DFT results

NaRaIrH6 in No. 216, neutral radium vacancy, 36-atom host supercell by r2SCAN -> mean outward NN displacement Δr around the defect 0.081 Å, displacement d_max of the most displaced host atom 0.081 Å
Pd3V2S8 in No. 164, 2D form, N = 3 layers by mBEEF -> CBM depth below vacuum 5.56 eV
ZrIr2 in No. 141, tantalum atom occupying a zirconium lattice site, 1 of 8 replaced by vdW-DF3-opt2 (remark: doubtful: it includes the strain energy of another functional's geometry) -> substitutional energy 0.31 eV
VRuCoGa in No. 216, (110) surface, t_film = 8.2 Å by r2SCAN (remark: doubtful) -> magnetic moment 0.07 Bohr magnetons per atom
Ti3Au3Zn3Al2Ga in No. 2 by PBEsol -> polycrystalline longitudinal sound velocity 4.812 km s⁻¹, vt (polycrystal) 2.584 km s⁻¹, Debye temperature ΘD from the average sound velocity 345.7 K
MgMnRhPt in No. 216 by PBEsol -> Debye temperature ΘD from the average sound velocity 361.0 K
CoNiB in No. 43, aluminum atom occupying a cobalt lattice site, 1 of 8 replaced by r2SCAN -> a-axis length 7.858 Å, lattice constant b 9.322 Å, c-axis lattice parameter 6.129 Å, average distance from the dopant site to its 4 nearest neighbors 2.182 Å, ΔV_atom/V_atom 1.960 %
In2Ga5P2As5 in No. 8, neutral indium-on-arsenic antisite (site 1 of 5), pure-element reservoirs, 42-atom supercell by r2SCAN -> defect formation energy 2.89 eV
YZr3 in No. 194, (0001) surface, t_film = 5.2 Å by mBEEF -> N(E) within ~0.2 eV of EF 1.642 states/eV per atom
Fr2RbScF6 in No. 225, zirconium atom occupying a scandium lattice site, 1 of 4 replaced by OFR2 (remark: doubtful: the moment doesn't fit the electron count, so bands are partly filled on this k-mesh) -> calculated largest energy gap near the Fermi level 6.193 eV, calculated HOMO-LUMO energy gap ΔEHL 0.000 eV
MoW2O8 in Amm2, V substituting for W (7-fold site), 1 in 6 by HSE06 (remark: doubtful: the cell isn't fully relaxed) -> substitutional energy -0.93 eV
ordered In0.2Ga0.2Al0.6P in No. 8, neutral gallium-on-aluminum antisite (site 1 of 3), 30-atom host supercell by PBEsol -> calculated largest energy gap near the Fermi level 1.048 eV, calculated HOMO-LUMO energy gap ΔEHL 1.048 eV